Computed values

Compound & Symmetry & Method & Result \\
\hline
AgNY₃ & Pm3̄m & r2SCAN & largest local moment 0.12 μ_B; μ_0M_s 0.13 T; magnitude of the spin polarisation of the Fermi-level density of states 34 %; lowest energy among non-FM spin configurations, referenced to FM 11.7 meV per magnetic atom \\
Sc₃Te₄ & R3̄m & r2SCAN+rVV10 & magnetic moment 0.00 μB/atom \\
La₂O₄Sr & Fd3̄m & r2SCAN & mass density 5.19 g/cm^3; energy above the lowest-energy combination of other phases 72 meV per atom; atomization energy per atom 6.41 eV per atom \\
Fe₇Ni₅ & P4/mmm & r2SCAN & mass density 8.39 g/cm^3; energy above the lowest-energy combination of other phases 14 meV per atom; atomization energy per atom 4.74 eV per atom; density of states at the Fermi energy 0.64 per eV per atom \\